Computed values

[DFT-HSE06] cubic Y2O3 in Ia-3, Cu on Y's site, charge -1, spin 1/2, on the Y site with 6 O at a mean 2.28 Å, about C1 symmetry, nucleus: Cu with 4 O at 1.96 to 2.13 Å, part of the defect and with the most spin (remark: transition-metal guests' couplings missed their lab check; much of the isotropic part may be the PAW potential's error; the orbital term is left out, and may be large): ⁶³Cu isotropic hyperfine constant = -317 MHz
[PBEsol on HSE06 geometries] monoclinic HfO2 in P21/c, Si on Hf's site next to interstitial Cu, charge +2, spin 1/2, about C1 symmetry, nucleus: Cu with 5 O at 1.91 to 2.24 Å, 1 Si at 2.52 Å and 1 Hf at 2.74 Å, part of the defect and with the most spin (remark: transition-metal guests' couplings missed their lab check; much of the isotropic part may be the PAW potential's error; the orbital term is left out, and may be large): ⁶³Cu isotropic hyperfine constant = -203 MHz
[DFT-HSE06] 3C-CSi in F-43m, No. 216, Cu_Si defect, 3C polytype, charge 0, spin 3/2, about Td symmetry, nucleus: Cu with 4 C at 2.01 Å, part of the defect and with the most spin (remark: transition-metal guests' couplings missed their lab check; much of the isotropic part may be the PAW potential's error; the orbital term is left out, and may be large): ⁶³Cu isotropic hyperfine constant = -162 MHz
[PBEsol on HSE06 geometries] wurtzite OZn in P63mc, No. 186, Cu_Zn–Li_i, charge +1, spin 1/2, about C1 symmetry, nucleus: Cu with 4 O at 1.87 to 2.29 Å and 1 Li at 2.41 Å, part of the defect and with the most spin (remark: transition-metal guests' couplings missed their lab check; much of the isotropic part may be the PAW potential's error; the orbital term is left out, and may be large): ⁶³Cu isotropic hyperfine constant = -107 MHz
[PBEsol on HSE06 geometries] alpha-quartz SiO2 in P3221, Hf on Si's site next to interstitial Cu, charge +2, spin 1/2, about C1 symmetry, nucleus: Cu with 4 O at 1.89 to 2.24 Å, part of the defect and with the most spin (remark: transition-metal guests' couplings missed their lab check; much of the isotropic part may be the PAW potential's error; the orbital term is left out, and may be large): ⁶³Cu isotropic hyperfine constant = 82.3 MHz